Simulation summary

We ran MACE-MPA-0 (machine-learned potential) on Ru1 Sc1 Zn5 [P4/mmm] (remark: doubtful: it relaxed to a cell whose proportions differ from the given one's by over 8%) and found that its volume is 17.3 Å³ per atom.
When Co2 Mn1 Ni1 [P4/mmm] is calculated with DFT-LDA (remark: not the ground state; doubtful), the bulk modulus is 304 GPa.